Computed values

[r²SCAN-D4/SMD//B3LYP-D4] HCl-mediated splitting of the Zr–O bond in the ZrF3-OSi(OH)3 cluster model of zirconium silicate in aqueous media, 3 further explicit waters, etchant at 1 mol/L, its parts already together, an alternative to the lowest path found, a path on which the metal first binds the new group (remark: this method missed its lab check; the metal has fewer neighbors than in many solids, so may react far more easily than its film; the metal may hold too few waters; ωB97M-V's barriers on metals are below measured ones; forms with a further bridge, which can be much lower, were left out): free energy of activation ΔG_act (25 °C, max. rise from reactants or any prior minimum) = 41.9 kJ/mol
[r²SCAN-D4/SMD//B3LYP-D4] aqueous cleavage of the Ge-Ge bond of GeH-Ge at a corner of a ten-atom cage cut from germanium and capped with H, as on a (111) face (a cluster model of germanium) by HF, 3 further explicit waters, etchant at 1 mol/L, an alternative to the lowest path found, direct path with no adduct (remark: this method missed its lab check; rough, as a constrained structure stands in for a saddle; ωB97M-V's barriers for Ge and SiGe are far above those from measured etch rates): free energy of activation ΔG_act (25 °C, max. rise from reactants or any prior minimum) = 178.6 kJ/mol
[r²SCAN-D4/SMD//B3LYP-D4] aqueous Si(OH)2F-OSiH3 + HF reaction (Si–O cleavage, SiO2 cluster model), 4 further explicit waters, etchant at 1 mol/L, associative path (remark: this method missed its lab check): free energy of activation ΔG_act (25 °C, max. rise from reactants or any prior minimum) = 32.4 kJ/mol, log10(k_Eyring/s⁻¹) per bond at 25 °C with 1 mol/L etchant = 7.1
[ωB97M-V/SMD//B3LYP-D4] silicon nitride wet-etch step in which H2O cleaves the Si-N bond of the model cluster SiF3-NHSi(NH2)3 in aqueous solution, 3 further explicit waters, in pure water, associative path (remark: this method missed its lab check; ωB97M-V's Si-N barriers are far below those from measured etch rates): free energy of activation ΔG_act (25 °C, max. rise from reactants or any prior minimum) = 56.4 kJ/mol, common logarithm of the transition-state theory (TST) rate per bond per second in pure water at 25 °C = 2.9
[DLPNO-CCSD(T)/CBS//B3LYP-D4 plus ωB97M-V/SMD solvation] oxidation of the Si-Si bond in the silicon cluster model Si(SiH3)(OH)2-SiH3 by HOCl in aqueous solution, 3 further explicit waters, etchant at 1 mol/L, one-step oxidation (remark: this method missed its lab check; only the oxidant's O transfer was searched, and its Cl transfer may be much faster): free energy of activation ΔG_act (25 °C, max. rise from reactants or any prior minimum) = 84.3 kJ/mol, log10(k_Eyring/s⁻¹) per bond at 25 °C with 1 mol/L etchant = -2.0
[ωB97M-V/C-PCM//B3LYP-D4] aqueous cleavage of the Si-C bond of SiF3-C≡CH (a cluster model of a low-k film, as made or after a plasma) by acid hydrolysis with H3O⁺, 3 further explicit waters, etchant at 1 mol/L, an alternative to the lowest path found, associative path (remark: this method missed its lab check; probably too high, as the hydronium must stay beside the bond): free energy of activation ΔG_act (25 °C, max. rise from reactants or any prior minimum) = 138.5 kJ/mol
[ωB97M-V/SMD//B3LYP-D4] OH⁻ attack on a Si(OH)3-OSi(OH)2F cluster representing SiO2 with Si–O bond rupture in aqueous medium, 3 further explicit waters, etchant at 1 mol/L, an alternative to the lowest path found, associative path (remark: this method missed its lab check): free energy of activation ΔG_act (25 °C, max. rise from reactants or any prior minimum) = 68.4 kJ/mol
[ωB97M-V/C-PCM//B3LYP-D4] aqueous cleavage of the Si-O bond of Si(CH3)2-O in the ring Si(CH3)2O(SiH2O) (a cluster model of a low-k organosilicate) by HF with H3O⁺, 3 further explicit waters, etchant at 1 mol/L, its parts already together, an alternative to the lowest path found, direct path with no adduct (remark: this method missed its lab check): free energy of activation ΔG_act (25 °C, max. rise from reactants or any prior minimum) = 41.5 kJ/mol
[ωB97M-V/C-PCM//B3LYP-D4] Si–N bond cleavage by aqueous H2F3⁻ in the silicon nitride cluster model Si(NH2)(OH)2-N(SiH3)2, 3 further explicit waters, etchant at 1 mol/L, associative path (remark: this method missed its lab check; probably overstates the barrier, as another protonated group would leave first; ωB97M-V's Si-N barriers are far below those from measured etch rates): overall free-energy barrier ΔG‡ (25 °C, largest climb from the reactants or any earlier minimum, even an off-pathway one) = 32.1 kJ/mol, log10(k_Eyring/s⁻¹) per bond at 25 °C with 1 mol/L etchant = 7.2
[ωB97M-V/SMD//B3LYP-D4] Si-N bond breaking by H2O (NH3-assisted, aqueous, Si3N4 cluster model Si(NH2)2(OH)-NH2), 3 further explicit waters, etchant at 1 mol/L, direct path with no adduct (remark: this method missed its lab check; ωB97M-V's Si-N barriers are far below those from measured etch rates): free energy of activation ΔG_act (25 °C, max. rise from reactants or any prior minimum) = 58.9 kJ/mol, log10(k_Eyring/s⁻¹) per bond at 25 °C with 1 mol/L etchant = 2.5, log_10 of the per-bond second-order Eyring rate constant (M⁻¹ s⁻¹) at 25 °C in the dilute limit = 2.5
[LC-ωPBE-D3(BJ)/SMD//B3LYP-D4] Si–N bond cleavage by aqueous HF2⁻ in the silicon nitride cluster model Si(NH2)2(OH)-NHSiH3, no further explicit waters, etchant at 1 mol/L, associative path (remark: this method missed its lab check; probably overstates the barrier, as another protonated group would leave first; with so few waters the barrier may be far off; ωB97M-V's Si-N barriers are far below those from measured etch rates): free energy of activation ΔG_act (25 °C, max. rise from reactants or any prior minimum) = 77.0 kJ/mol, log10(k_Eyring/s⁻¹) per bond at 25 °C with 1 mol/L etchant = -0.7